DFT results

With r²SCAN, we obtain for osmium impurity atoms dissolved in niobium carbide (NbC) (Fm-3m) (chemical potentials bounded by the elemental phases or spontaneous vacancy formation, competing compounds not considered) (remark: this method missed its lab check; this route is in doubt) a Q (V_Nb mechanism, equilibrium, Nb-rich, from the most stable site) of 7.03 eV, an equilibrium activation energy Q for diffusion via C vacancies in the Nb-rich limit, measured from its lowest-energy site of 5.89 eV, an equilibrium activation energy Q for diffusion via Nb vacancies in the C-rich limit, measured from its lowest-energy site of 6.97 eV and a Q (V_C mechanism, equilibrium, C-rich, from the most stable site) of 6.08 eV.